Simulation summary

We ran r2SCAN+rVV10 on zinc-blende LiF and found that its theoretical density is 2.21 g/cm³, its decomposition energy (negative if stable) is 56 meV/atom and its cohesive energy is 4.40 eV atom⁻¹. Measurements on LiF (Fm-3m) find a density of 2.6 g/cm³ (single crystal, 293 K) and a cohesive energy of 849 kJ/mol (298 K, enthalpy of atomization at 25 C).